Compound	Symmetry	Case	Theory	Electronic density of states near the Fermi level (within about 0.2 eV) [states/eV per atom]
monoclinic Ba2Al(010)	C2/m, No. 12	9.1 Å thick film	PBEsol	1.128
tetragonal SrIrBN(100)	P4/nmm, No. 129	13.1 Å thick film	r2SCAN+SOC	0.450